Calculated properties

Calculations on Al2AsIn2P3 [P-4m2, #115] with SevenNet-l3i5 (machine-learned potential) yield a volume per atom of 24 Å3/atom.
Calculations on CoZnZr [Imma, #74] with PET-OMat-S (machine-learned potential) yield a min. optical phonon freq. at Γ (imag. as negative) of -53.43 cm^-1.
Calculations on Ge4S2SeTe [R3m, #160] with PBEsol yield a min. optical phonon freq. at Γ (imag. as negative) of -98.64 cm^-1.
With PBEsol, we obtain for KAgF6 [R-3m] (at 1.5 GPa) a total (electronic + ionic) dielectric constant of 6.
Calculations on AgAuSe2Sr2Te4Y2 [Amm2, #38] with r²SCAN+D3(BJ)-ATM yield a CBM effective mass of 0.64 m0.
With r2SCAN, we obtain for CdHg4Mg2S7 [R3m, #160] (remark: without LO-TO splitting) a highest optical phonon frequency at Γ of 381 cm^-1.
Calculations on PbAs2Te4 [R-3m] with LAK (remark: doubtful: it includes the strain energy of another functional's geometry) yield a ΔEf of 0.0 eV atom⁻¹.
With AM05, we obtain for CuFeInTi [F-43m, #216] (remark: not the ground state) a N(E) within ~0.2 eV of EF of 0.739 states/eV per atom, an average vF of 2.937 10⁵ m/s, an electron spin polarization in an energy window around EF of -0.03 % and a largest local spin magnetic moment μ_spin of 1.491 μ_B.
With MS-PBEl, we obtain for SrLaAg2Ge2 [P-3m1] a volume per atom of 25 Å3/atom.
Calculations on SSe2Zn3 [I-4m2, #119] ((001) biaxial strain, ε = +2.4%) with PBEsol+D3 yield a volume per atom of 21 Å3/atom.
With MS-B86bl, we obtain for Ca2F8Sn [C2/m, #12] a ΔEf of -3.1 eV atom⁻¹.
Calculations on Br4KPdRb [Pmmm, #47] ([001]–[100] shear strain: +1.12%) with r2SCAN yield a total (electronic + ionic) dielectric constant of 5.
With r2SCAN, we obtain for CaMgO2 [Pmmn, #59] ((001) plane strained biaxially by +2.4%, remaining dimensions unchanged) a min. optical phonon freq. at Γ (imag. as negative) of -89.57 cm^-1, an ε∞ (isotropic average) of 3.382 and a direction-averaged n(0) of 1.839.
With PBEsol+U, we obtain for Ba2CuLiO4 [P4/mmm, #123] (remark: doubtful) a CBM effective mass of 1.36 m0.
Calculations on Hf2S [P63/mmc, #194] ((10-10) biaxial strain, ε = +1.2%) with PBEsol yield a volume per atom of 19 Å3/atom.
With HSE06, we obtain for BaCa [P63/mmc, #194] a N(E) within ~0.2 eV of EF of 1.044 states/eV per atom and an average vF of 2.648 10⁵ m/s.